We ran r2SCAN+rVV10 on NbB2(10-11) on a HgCdTe2(100) [zincblende (110)] substrate (remark: this method failed a lab check: work of separation) and found that its work of separation is 0.886 J/m².

We ran r2SCAN+rVV10 on Se(10-10) on a CuCrO2(11-20) substrate and found that its work of separation is 0.583 J/m², its shortest distance across is 2.57 Å and its interface dipole is 0.00210 eV.